First-principles data

1. OH-terminated amorphous HfO2 (6.7 OH nm⁻²), reaction C6H13S* + H* → HexSH at a full inhibitor layer of hexanethiol (bound by HexSH + OH* → C6H13S* + H2O; 4.2 per nm²), 1.19 nm² surface unit cell: transition-state theory on optB88-vdW//r²SCAN+rVV10 (remark: r2SCAN+rVV10 missed its lab check on layers' densities and losses; one patch of a glass that a learned potential made; the loss may only thin the layer) log10 of the net rate per site in s⁻¹, ignoring competing reactions (150 °C) 3.5, log10 of the net rate per site in s⁻¹, ignoring competing reactions (250 °C) 6.5, log10 of the net rate per site in s⁻¹, ignoring competing reactions (350 °C) 8.4, log10 of the net rate per site in s⁻¹, ignoring competing reactions (450 °C) 9.8
2. dissociation of adsorbed MoOCl4 into adsorbed MoOCl3 and Cl on NH-precovered Mo(110) (5.3 NH per nm²), 1.12 nm² surface supercell: r²SCAN+rVV10//rev-vdW-DF2 (remark: the same calculation in rev-vdW-DF2 missed its lab check on clean surfaces' barriers; the layer rearranges into a higher form than its reference, and a lower one may exist; a pose with a barely broken bond is lower; an adsorbed state may be short-lived; it may split as it lands; no saddle, as the path falls straight to the products; the top lies below the separated reactants or products) energy of the proposed path's top above the adsorbed reactant -0.01 eV
3. 8-formula-unit anatase TiO2 supercell with 6 Zr substituted for Ti, stress-free P-1 structure, one SQS configuration, indexed on the ideal anatase cell with a ≤ b: GGA-PBEsol (remark: not checked against measurements) lattice constant a 3.935 Å, lattice constant b 3.937 Å, lattice constant c 10.423 Å, volume per formula unit 40.36 Å³, largest deviation of a cell angle from 90° 0.8 degrees
4. clean (100) surface of TiN, N atom (in C2H6N; bonded to 2 C, and to Ti of the surface) of reacted Sn(NMe2)4 (split into C6H18N3Sn (on Ti) and C2H6N (on Ti)), θ = 0.86 nm⁻²: PBEsol ΔSCF on r²SCAN+rVV10 geometries (remark: its lab check passed, but had no case like this; other products may be lower) core-level N 1s binding energy (from the Fermi level, calibrated to one measured line) 397.89 eV, core-level N 1s binding-energy shift (relative to the substrate's own line) 0.45 eV
5. CNH2(ads) → NH2(ads) + C(ads) on Ru(0001): harmonic transition-state theory on r²SCAN+rVV10//rev-vdW-DF2 (remark: the same calculation in rev-vdW-DF2 missed its lab check on barriers) log10 of the forward rate constant in s⁻¹ (200 °C) -0.8, log10 of the forward rate constant in s⁻¹ (300 °C) 1.7, log10 of the forward rate constant in s⁻¹ (400 °C) 3.5, log10 of the backward rate constant in s⁻¹ (300 °C, per site at unit coverages) -0.3
6. OH-terminated amorphous Al2O3 (7.2 OH nm⁻²), reaction O-H* + Mo(PhEt)2 → O-Mo(PhEt)(PhEt·H)* (Mo(PhEt)2 = bis(ethylbenzene)molybdenum) at a full inhibitor layer of ethanol (bound by EtOH + OH* → C2H5O* + H2O; 5.4 per nm²), less one molecule per cell,, 1.11 nm² surface unit cell: r²SCAN+rVV10 (remark: a spectator ligand has slipped on or left its metal; an unconfirmed saddle; one patch of a glass that a learned potential made; the slab has a lower form) reacting H-C distance at the transition state 1.81 Å, reacting Mo-O distance at the transition state 2.44 Å, reacting O-H distance at the transition state 1.51 Å, reacting Mo-C distance at the transition state 2.20 Å
7. RhAl(110)/Pca2_1-Hf0.5Zr0.5O2(001)/RhAl(110) heterostructure under short-circuit boundary conditions, 8 cation planes thick, ordered alloy, CsCl-type RhAl strained to fit the film, abrupt single-domain model, polarization counted from cubic fluorite, polarized from bottom to top, with one O vacancy in the outermost layer at the bottom interface, one per 79 Å², neutral cell: PBEsol on r²SCAN+rVV10 geometries (remark: not checked against measurements) vacancy formation energy (relative to O2 at 0 K, uncorrected) 3.19 eV
8. gas-phase dissociative ionization e⁻ + Ge(tBu)Cl3 → Ge(tBu)Cl2 + Cl⁺ + 2 e⁻: PBE0-D3(BJ)//ωB97X-D3(BJ) (remark: not checked against measurements) thermochemical threshold energy at 0 K 16.92 eV